PBEsol ΔSCF on r2SCAN+rVV10 geometries gives an N atom (in C2H10HfN3; bonded to 2 H and Hf; one of 2 alike) of the adsorbed product of the step N-Hf(NH2)(NMe2)2* + NH3 → N-Hf(NH2)2(NMe2)* + HNMe2 (earlier: Hf(NMe2)4 binds at N-H and loses NMe2 as HNMe2, then NH3 replaces the grafted group's NMe2 with NH2, releasing HNMe2) on (0001) surface of β-Si₃N₄ with NH₂ and NH coverages of 6.0 and 6.0 nm⁻² (surface coverage 0.67 nm⁻²) (remark: not checked against measurements; the product may have lower forms) a core-level N 1s binding-energy shift (relative to N bonded to 3 H in gaseous NH3) of -4.43 eV.
r2SCAN ΔSCF on r2SCAN+rVV10 geometries predicts that an N atom (in C6H17N3Sn; bonded to 2 C and Sn; accepting an H bond from O; one of 3 alike) of the adsorbed product of the step O-Sn(NMe2)3* + H → O-Sn(NMe2)2(NMeCH2)* + H2 (earlier: Sn(NMe2)4 binds at O-H and loses NMe2 as HNMe2) on α-cristobalite SiO₂(101) surface with 4.9 single silanol groups per nm² (surface coverage 0.61 nm⁻²) (remark: not checked against measurements; the product may have lower forms; less sure, as electrons probably drifted into a level that the hole pulls down) has a core-level N 1s binding-energy shift (relative to N bonded to 2 C and Sn in gaseous Sn(NMe2)4) of 0.99 eV and a final-state (screening) part of the N 1s shift (relative to N bonded to 2 C and Sn in gaseous Sn(NMe2)4) of -0.70 eV.
HSE06 ΔSCF on r2SCAN+rVV10 geometries gives an N atom (bonded to 2 C and Hf; accepting an H bond from O) of intact adsorbed Hf(NEtMe)4 on monoclinic HfO₂(1̄11) hydroxylated to 2.3 bridged and 2.3 terminal OH groups/nm² (surface coverage 0.76 nm⁻²) (remark: not checked against measurements) a core-level N 1s binding-energy shift (relative to N bonded to 2 C and Hf in gaseous Hf(NEtMe)4) of -0.21 eV.